## calcium manganese germanide (CaMnGe) (P4/nmm)
DFT (r2SCAN) results
formation enthalpy: -0.62 eV/atom

## potassium copper oxide (KCuO$_2$) (Cmcm)
DFT (r2SCAN) results
ΔE for O$_2$ release: 2.72 eV per molecule
first-step weight loss due to O$_2$ release: 4.8 %

## Ca2CoTeO6 (P21/c)
r2SCAN+U results
bulk modulus B: 147 GPa

## BaPtH₆ (R3̄m)
DFT (r2SCAN) results
density: 5.89 g/cc
energy relative to the most stable decomposition products: -59 meV atom⁻¹
crystal binding energy relative to isolated atoms: 3.27 eV/atom

## Sr2PdO3 (Immm), start: r²SCAN
GW (G₀W₀@r2SCAN) results
computed band gap E$_g$: 2.17 eV

## Pt3Te2 (R32), (11-20) surface
r2SCAN+rVV10 results
surface energy γ: 1.04 J/m2

## GaRuO4 (Cmmm), double counting: following, bands: r2scan, kelvin: 600
r2SCAN+DMFT at 600 K, paramagnetic results
largest long-lived local moment along one axis in paramagnetic DMFT: 2.32 μB
maximum root-mean-square z component of the instantaneous local moment in DMFT: 2.64 μB

## Y4Rh7As6 (Im-3m)
DFT (r2SCAN) results
bulk modulus B: 148 GPa

## niccolite (NiAs)
DFT (r2SCAN) results
rigidity modulus: 58 GPa
Young's modulus of elasticity: 154 GPa

## Sc$_6$SiS$_5$ (C2/m)
DFT (r2SCAN) results
formation enthalpy: -1.92 eV/atom

## VO$_2$(B) (C2/m)
r2SCAN+U results
density: 4.03 g/cc
energy relative to the most stable decomposition products: 8 meV atom⁻¹
D(E$_F$): 0.25 per eV per atom
expt.: density = 4.05 g/cm³ (VO2(B))

## Ni$_3$Rh$_4$ intermetallic (I4/mmm), double counting: fixed, kelvin: 600
r2SCAN+DMFT at 600 K with a fixed double counting, paramagnetic results
DMFT-calculated electronic gap of the paramagnet: 0.0 eV
DMFT mass enhancement 1/Z: 1.47